With r2SCAN with HSE06 band edges, we obtain for Pd on Hf's site in HfO2 (space group Pca21) (with the pure elements as reservoirs) (remark: not checked against measurements) a formation energy with Fermi level in mid gap of 10.10 eV and a most stable charge with Fermi level in mid gap of -2 e.
With HSE06, we obtain for B_N in ScAl₇N₈ (space group No. 8) (ordered-alloy cell, site 2a, Al coordination number 4, mean distance to these Al atoms 1.94 Å, with elemental reference states as the atomic chemical potentials) (remark: not checked against measurements) a formation energy with Fermi level in mid gap of 6.48 eV, a most stable charge with Fermi level in mid gap of -1 e, a formation energy with Fermi level at valence band top (charge +4) of -0.57 eV, a formation energy with Fermi level at valence band top (charge +1) of 4.50 eV, a formation energy with Fermi level at valence band top (charge 0) of 6.49 eV and a formation energy with Fermi level at valence band top (charge -1) of 9.17 eV.
Calculations on Cl_O in rhombohedral lithium niobate (space group No. 161) (atoms exchanged with reservoirs of the pure elements) with r2SCAN with HSE06 band edges (remark: not converged with the cell's size; not checked against measurements) yield a formation energy with Fermi level in mid gap of 1.78 eV and a most stable charge with Fermi level in mid gap of 1 e.
Calculations on P on Al's site in CuAu-ordered GaAlAs2 (space group P-4m2) (an ordered alloy, with the pure elements as reservoirs) with HSE06 (remark: not checked against measurements) yield a formation energy with Fermi level in mid gap of 3.08 eV, a most stable charge with Fermi level in mid gap of 1 e, a formation energy with Fermi level at valence band top (charge +2) of 1.30 eV, a formation energy with Fermi level at valence band top (charge +1) of 2.16 eV and a formation energy with Fermi level at valence band top (charge 0) of 3.23 eV.
With rev-vdW-DF2 with HSE06 band edges, we obtain for As_N in h-boron nitride (atoms exchanged with reservoirs of the pure elements) (remark: not converged with the cell's size; not checked against measurements) a formation energy with Fermi level in mid gap of 6.67 eV and a most stable charge with Fermi level in mid gap of 0.00 e.
With rev-vdW-DF2 with HSE06 band edges, we obtain for Hf_Si in 3C-silicon carbide (space group No. 216) (atoms exchanged with reservoirs of the pure elements) (remark: not checked against measurements) a formation energy with Fermi level in mid gap of 2.01 eV and a most stable charge with Fermi level in mid gap of 0.00 e.
Calculations on Pᵢ in 2H-molybdenum disulfide (space group No. 194) (atoms exchanged with reservoirs of the pure elements) with r2SCAN+rVV10 with HSE06 band edges (remark: a lower state may be missing; not checked against measurements) yield a formation energy with Fermi level in mid gap of 2.89 eV and a most stable charge with Fermi level in mid gap of -1 e.
Calculations on In on Y's site in YAG (Y3Al5O12) (space group Ia-3d) (with the pure elements as reservoirs) with r2SCAN with HSE06 band edges (remark: not checked against measurements) yield a formation energy with Fermi level in mid gap of 5.79 eV and a most stable charge with Fermi level in mid gap of 0.00 e.
Calculations on Ce replacing Ge in zinc-blende Ge0.5Si0.5 (using elemental reference phases for the atomic chemical potentials) with r2SCAN with HSE06 band edges (remark: not converged with the cell's size; not checked against measurements) yield a formation energy with Fermi level in mid gap of 2.35 eV and a most stable charge with Fermi level in mid gap of -1 e.
Calculations on interstitial Cr in rutile GeO2 (space group P42/mnm) (with the pure elements as reservoirs) with rev-vdW-DF2 with HSE06 band edges (remark: a lower state may be missing; an unsure finite-size correction; not checked against measurements) yield a formation energy with Fermi level in mid gap of 0.55 eV and a most stable charge with Fermi level in mid gap of 3 e.
With HSE06, we obtain for Nb on Ti's site in cubic SrTiO3 (space group Pm-3m) (with the pure elements as reservoirs) (remark: a hybrid suits this metal reservoir poorly; not checked against measurements) a formation energy with Fermi level in mid gap of -0.08 eV, a most stable charge with Fermi level in mid gap of 1 e and a formation energy with Fermi level at valence band top (charge +1) of -1.74 eV.
With HSE06, we obtain for Zn on Al's site in zinc-blende AlAs (space group F-43m) (with the pure elements as reservoirs) (remark: not checked against measurements) a formation energy with Fermi level in mid gap of 0.87 eV, a most stable charge with Fermi level in mid gap of -1 e, a formation energy with Fermi level at valence band top (charge 0) of 1.59 eV and a formation energy with Fermi level at valence band top (charge -1) of 1.91 eV.
With HSE06, we obtain for H on O's site in MgO (space group Fm-3m) (with the pure elements as reservoirs) (remark: not checked against measurements) a formation energy with Fermi level in mid gap of 4.82 eV, a most stable charge with Fermi level in mid gap of 1 e and a formation energy with Fermi level at valence band top (charge +1) of 1.55 eV.
With rev-vdW-DF2 with HSE06 band edges, we obtain for Br_O in alpha-tin monoxide (space group No. 129) (atoms exchanged with reservoirs of the pure elements) (remark: an unsure finite-size correction; not converged with the cell's size; not checked against measurements) a formation energy with Fermi level in mid gap of 4.71 eV and a most stable charge with Fermi level in mid gap of 1 e.
With rev-vdW-DF2 with HSE06 band edges, we obtain for interstitial F in In4AsP3 (space group P-43m) (an ordered alloy, with the pure elements as reservoirs) (remark: a lower state may be missing; not checked against measurements) a formation energy with Fermi level in mid gap of -2.57 eV and a most stable charge with Fermi level in mid gap of -1 e.
With rev-vdW-DF2 with HSE06 band edges, we obtain for H_Se in γ-indium monoselenide (space group No. 160) (3a site, 3-fold coordinated by In, average neighbour distance 2.65 Å, with elemental reservoirs) (remark: not checked against measurements) a formation energy with Fermi level in mid gap of 2.57 eV and a most stable charge with Fermi level in mid gap of 1 e.
With HSE06, we obtain for Al_C in silicon carbodiimide nitride (space group No. 41) (atoms exchanged with reservoirs of the pure elements) (remark: not checked against measurements) a formation energy with Fermi level in mid gap of 1.97 eV, a most stable charge with Fermi level in mid gap of -1 e, a formation energy with Fermi level at valence band top (charge +3) of -1.26 eV, a formation energy with Fermi level at valence band top (charge 0) of 2.70 eV and a formation energy with Fermi level at valence band top (charge -1) of 4.87 eV.
Calculations on Nᵢ in fluorite calcium fluoride (atoms exchanged with reservoirs of the pure elements) with HSE06 (remark: a lower state may be missing; not checked against measurements) yield a formation energy with Fermi level in mid gap of 7.12 eV, a most stable charge with Fermi level in mid gap of 0.00 e, a formation energy with Fermi level at valence band top (charge +3) of 0.83 eV, a formation energy with Fermi level at valence band top (charge +2) of 1.25 eV, a formation energy with Fermi level at valence band top (charge +1) of 3.29 eV and a formation energy with Fermi level at valence band top (charge 0) of 7.12 eV.
Calculations on interstitial Pd in α-Si3N4 (space group P31c) (with the pure elements as reservoirs) with rev-vdW-DF2 with HSE06 band edges (remark: a lower state may be missing; not checked against measurements) yield a formation energy with Fermi level in mid gap of 2.49 eV and a most stable charge with Fermi level in mid gap of 0.00 e.
Calculations on K on Ge's site in alpha-GeTe (space group R3m) (with the pure elements as reservoirs) with HSE06 (remark: not checked against measurements) yield a formation energy with Fermi level in mid gap of -1.51 eV, a most stable charge with Fermi level in mid gap of -1 e and a formation energy with Fermi level at valence band top (charge -1) of -1.14 eV.
With r2SCAN with HSE06 band edges, we obtain for Ga_Ti in PZT 50/50 (space group No. 160) (atoms exchanged with reservoirs of the pure elements) (remark: not checked against measurements) a formation energy with Fermi level in mid gap of 4.39 eV and a most stable charge with Fermi level in mid gap of -1 e.
With r2SCAN with HSE06 band edges, we obtain for Ni_Ge in GeSi₃ (space group No. 115) (ordered alloy, chemical potentials referenced to the elemental phases) (remark: not checked against measurements) a formation energy with Fermi level in mid gap of 1.58 eV and a most stable charge with Fermi level in mid gap of 0.00 e.
Calculations on Nᵢ in A-lanthanum oxide (at the chemical-potential limit giving the lowest formation energy, Δμ(N) = -1.03 eV (elemental reference)) with r2SCAN with HSE06 band edges (remark: a lower state may be missing; not checked against measurements) yield a formation energy with Fermi level in mid gap of 4.44 eV.
Calculations on S_N in GaAl₇N₈ (space group No. 8) (ordered alloy, Wyckoff position 4b coordinated by 4 Al atoms at 1.89 Å on average, using elemental reservoirs) with HSE06 (remark: a lower state may be missing; not checked against measurements) yield a formation energy with Fermi level in mid gap of 1.95 eV, a most stable charge with Fermi level in mid gap of 1 e, a formation energy with Fermi level at valence band top (charge +1) of -0.67 eV and a formation energy with Fermi level at valence band top (charge 0) of 4.50 eV.
With rev-vdW-DF2 with HSE06 band edges, we obtain for Y_Zn in zinc-blende ZnSe (atoms exchanged with reservoirs of the pure elements) (remark: not checked against measurements) a formation energy with Fermi level in mid gap of -1.56 eV and a most stable charge with Fermi level in mid gap of 1 e.
With HSE06, we obtain for Niᵢ in 2H-tungsten disulfide (atoms exchanged with reservoirs of the pure elements) (remark: a lower state may be missing; a hybrid suits this metal reservoir poorly; not checked against measurements) a formation energy with Fermi level in mid gap of 0.76 eV, a most stable charge with Fermi level in mid gap of 0.00 e, a formation energy with Fermi level at valence band top (charge +1) of 0.34 eV and a formation energy with Fermi level at valence band top (charge 0) of 0.76 eV.
Calculations on Mg_Cu in cuprite cuprous oxide (atoms exchanged with reservoirs of the pure elements) with rev-vdW-DF2 with HSE06 band edges (remark: not checked against measurements) yield a formation energy with Fermi level in mid gap of -1.76 eV and a most stable charge with Fermi level in mid gap of 1 e.
Calculations on Cr_As in arsenic triselenide (space group No. 12) (4i lattice site bonded to 6 Se, mean bond length 2.68 Å, formation energies referenced to the elements in their standard phases) with rev-vdW-DF2 with HSE06 band edges (remark: not checked against measurements) yield a formation energy with Fermi level in mid gap of -1.12 eV and a most stable charge with Fermi level in mid gap of 0.00 e.
With r2SCAN with HSE06 band edges, we obtain for N_C in carbon (space group No. 227) (atoms exchanged with reservoirs of the pure elements) (remark: not checked against measurements) a formation energy with Fermi level in mid gap of 3.04 eV and a most stable charge with Fermi level in mid gap of 1 e.
Calculations on Wᵢ in cubic gallium phosphide (atoms exchanged with reservoirs of the pure elements) with rev-vdW-DF2 with HSE06 band edges (remark: a lower state may be missing; not checked against measurements) yield a formation energy with Fermi level in mid gap of 4.87 eV and a most stable charge with Fermi level in mid gap of 0.00 e.
With rev-vdW-DF2 with HSE06 band edges, we obtain for Ge_Te in trigonal tellurium (space group No. 152) (atoms exchanged with reservoirs of the pure elements) (remark: an unsure finite-size correction; not checked against measurements) a formation energy with Fermi level in mid gap of 0.47 eV and a most stable charge with Fermi level in mid gap of -2 e.
Calculations on C_Zr in HZO (space group No. 65) (atoms exchanged with reservoirs of the pure elements) with rev-vdW-DF2 with HSE06 band edges (remark: not checked against measurements) yield a formation energy with Fermi level in mid gap of 9.14 eV and a most stable charge with Fermi level in mid gap of 0.00 e.